First-principles data

Within DFT-HSE06, O on As's site near the interface of Al2O3 on As-terminated In0.5Ga0.5As(001) (4.4 Å into the In0.5Ga0.5As from interface 1, the upper As-terminated (001) face of In0.5Ga0.5As against Al2O3) (remark: one site in one model; a metastable level; includes a wider rearrangement of the stack; this method missed its lab check) is found to have an E(0/-1) − EV, with EV of In₀.₅Ga₀.₅As of 0.22 eV.